DFT results

Ba3PdBi (space group P21/m, monoclinic) was studied in r²SCAN+rVV10, where its number of 6p electrons per bismuth atom in filled states equals 4.9 and its occupied Bi 6p band centre relative to EF equals -1.81 eV.
Within r²SCAN+rVV10, C7H5BrClNO2 (space group P1) is found to have a number of 2p electrons per nitrogen atom in filled states of 3.5, a DOS-weighted average of E − E_VBM over occupied N 2p states of -3.29 eV, a number of 4p electrons per bromine atom in filled states of 5.0, a DOS-weighted average of E − E_VBM over occupied Br 4p states of -1.85 eV, a number of 3p electrons per chlorine atom in filled states of 5.0 and a DOS-weighted average of E − E_VBM over occupied Cl 3p states of -2.62 eV.